1. Pb2BaS3 in P-3m1, no. 164: r²SCAN+rVV10 formation enthalpy -1.3 eV atom⁻¹
2. ZnPS3 in R-3, no. 148: rVV10 formation enthalpy -0.5 eV atom⁻¹
3. Sc4Y2Ge3O2 in I4/mmm, no. 139: SevenNet-0 (machine-learned potential) formation enthalpy -1.7 eV atom⁻¹
4. Sr3NaSb2H in Immm, no. 71: r2SCAN formation enthalpy -1.1 eV atom⁻¹
5. BiCaBa2O6 in R-3, no. 148: PBEsol formation enthalpy -2.1 eV atom⁻¹
6. BiPd12Y2Sb in I4/mmm, no. 139: PBEsol formation enthalpy -0.6 eV atom⁻¹
7. RuPtNi2Al4 in P4mm: SevenNet-l3i5 (machine-learned potential) formation enthalpy -0.8 eV atom⁻¹
8. AgBGeO4 in I-4, no. 82: MACE-MPA-0+D3(BJ) (machine-learned potential) formation enthalpy -1.7 eV atom⁻¹